Simulation summary

formula & space group & case & method & work function Φ [eV] \\
\hline
AlCo$_4$Mn$_3$ (112) surface & No. 139 & - & r²SCAN & 4.12 \\
Pd$_4$S (100) surface & No. 114 & - & r²SCAN & 5.11 \\
CuZr$_4$Si (100) surface & No. 124 & - & r²SCAN & 3.64 \\
Mo$_2$Ti$_2$C$_3$ (201) surface & No. 12 & - & r²SCAN & 3.89 \\
Ni$_2$Zr$_3$Ge$_3$ (041) surface & No. 63 & NM calculation & r²SCAN & 3.58 \\
Sc4SbS3 & P63/mmc & (10-16) surface & r²SCAN & 3.56 \\
RuTh$_3$Te$_2$ (001) surface & No. 12 & - & r2SCAN+rVV10 & 4.44 \\
Au$_2$Ni$_4$Si$_7$ (20$\bar{1}$) surface & No. 12 & NM calculation & r²SCAN & 4.94 \\
Ir$_3$Lu$_2$B$_6$ (131) surface & No. 65 & - & r²SCAN & 4.26 \\
Ga$_2$In$_3$Co$_2$Hf$_4$ (001) surface & No. 10 & - & r²SCAN & 4.22 \\
AgAu5Al & P4/mmm & (111) surface & r²SCAN & 4.80 \\
Bi$_3$Au$_3$Ba (10$\bar{1}$0) surface & No. 176 & - & r²SCAN & 4.21 \\